Q: What does LDA+U give for VNbTaO6 (Cm) (remark: doubtful: it includes the strain energy of another functional's geometry)?
A: The energy of mixing from Ta2VO6 and Nb2VO6 in the C2/m structure is -0.852 meV/atom.

Task: estimate the r²SCAN result for the (11-20) face of GaAu2Sr (P6_3/mmc) (11.3 Å film).
Answer: mean distance to the nearest neighbour 2.782 Å, distance between the film's outermost nuclei 9.000 Å and shortest distance between two atoms 2.611 Å

Q: What does rMS-RPBEl give for a neutral germanium vacancy (V_Ge) in RhCaGeSi2 (I4mm) (25-atom cell)?
A: The density of states within about 0.4 eV of the Fermi level is 0.402 states/eV per atom.

Q: What does GGA-PBEsol give for Gd2Te3 (Pnma)?
A: The largest spin moment on one atom is 6.977 μB.

Task: estimate the GGA-PBEsol result for an arsenic atom occupying an aluminum lattice site (As_Al) in AlCo2Si2 (P-3m1) (1 in 6).
Answer: density of states within about 0.4 eV of the Fermi level 0.278 states/eV per atom

Task: estimate the HSE12s result for the (110) face of AlCo2Zr (Fm-3m) (8.5 Å film).
Answer: calculated band gap 0.00 eV

Task: estimate the r²SCAN result for Ga substituting for In in Ni9InSb2 (P4/mmm) (1 in 4).
Answer: substitution energy -0.71 eV

Task: estimate the r2SCAN+rVV10 result for the (100) surface of BaMnAs2O8 (C2/m) (8.1 Å film) (remark: not the ground state).
Answer: ionization potential 6.99 eV

Q: What does BEEF-vdW give for the (110) face of ZnCuIr2 (P4mm) (3.8 Å film)?
A: The work function is 5.07 eV.

Q: What does r²SCAN give for La2TeH4 (R-3m)?
A: The formation energy is -1.03 eV/atom.

Task: estimate the HSE result for a neutral aluminum vacancy (V_Al) (site 2 of 3) in Al5Co6Ti (Cmmm) (36-atom cell, from the pure elements) (remark: doubtful: it includes the strain energy of another functional's geometry).
Answer: formation energy 2.77 eV

Task: estimate the BEEF-vdW result for Ni substituting for Rh in Mg2RhSn (P63/mmc) (1 in 8).
Answer: density of states within about 0.4 eV of the Fermi level 0.347 states/eV per atom

Q: What does rev-vdW-DF2 give for the (001) face of CuPt2 (Cmcm) (9.7 Å film)?
A: The calculated band gap is 0.00 eV.

Q: What does PET-OMat-S (machine-learned potential) give for the (110) face of Zn4AgLa5 (P4/mmm) (7.9 Å film) (remark: doubtful: the cells may differ in a second way, such as a distortion that only some of them made, so their differences needn't come from the stated change)?
A: The surface energy is 0.68 J/m2.

Task: estimate the PBEsol+DMFT result for NiLa2Ba2Te2O12 (R-3).
Answer: largest lasting moment of a d shell in the paramagnet 1.859 μB and largest instantaneous moment of a d shell 1.900 μB

Q: What does GGA-PBEsol give for a silver atom occupying an indium lattice site (Ag_In) in monoclinic NbInO4 (25% Ag) (remark: doubtful: the cells may differ in a second way, such as a distortion that only some of them made, so their differences needn't come from the stated change)?
A: The calculated widest gap near the Fermi level is 2.128 eV and the calculated gap between filled and empty levels is 0.000 eV.

Task: estimate the GGA-PBEsol result for a neutral Pt vacancy (site 3 of 4) in Sc2TiPt9 (P4/mmm) (24-atom cell, from the pure elements).
Answer: formation energy 2.42 eV

Task: estimate the r²SCAN result for ordered CdSe0.25Te0.75 (Pc).
Answer: lattice constant a 7.872 Å, lattice constant b 9.164 Å and lattice constant c 7.872 Å

Q: What does r2SCAN+D3(BJ)-ATM give for a neutral indium vacancy (V_In) (site 2 of 3) in In3AuSr2 (Cm) (24-atom cell, from the pure elements)?
A: The formation energy is 1.62 eV.

Q: What does r²SCAN give for Co2FeGe2 (Pmma)?
A: The lattice constant a is 4.972 Å, the lattice constant b is 3.790 Å and the lattice constant c is 6.719 Å.

Q: What does GGA-PBEsol give for a neutral arsenic interstitial (As_i) in Al2Ga2BAs5 (R3m) (40-atom cell)?
A: The calculated gap between filled and empty levels is 0.000 eV.

Task: estimate the GGA-PBEsol result for Bi substituting for Mg in MgZnSn2As4 (I-4) (1 in 5).
Answer: substitution energy 2.40 eV

Task: estimate the N12 result for Se substituting for N in AgH4WNS4 (I-4) (1 in 4) (remark: doubtful: it includes the strain energy of another functional's geometry).
Answer: substitution energy 3.66 eV

Q: What does PET-OMat-S (machine-learned potential) give for the (010) face of Sc3P (Pnma) (4.1 Å film)?
A: The surface energy is 1.31 J/m2.